crystal; symmetry; case; functional; remark; result
InFeHf2; P4/mmm, #123; -; GGA-PBEsol; -; "crystallographic density Dx 12.10 g/cm^3; average distance from each atom to its closest neighbor 2.785 Å; a-axis length 3.114 Å; average of the 13 shortest interatomic distances from the Hf site 2.976 Å"
half-Heusler ScNiSb; F-43m; -; GGA-PBEsol; -; V/N 18.3 Å^3/atom
AlNiCo2; Fm-3m, #225; +1.6% [111] uniaxial strain; LDA (VWN); -; "average DOS within approximately ±0.2 eV of the Fermi level 1.095 states/eV per atom; mean Fermi velocity ⟨vF⟩ 1.900 10⁵ m/s; electron spin polarization in an energy window around EF -59.50 %; max. atomic spin moment ms 0.921 μB"
Au3PdKC6N6; P312, #149; -; PBEsol+SOC; doubtful: a missing or small moment may come from starting with too little spin, or none; average DOS within approximately ±0.4 eV of the Fermi level 0.329 states/eV per atom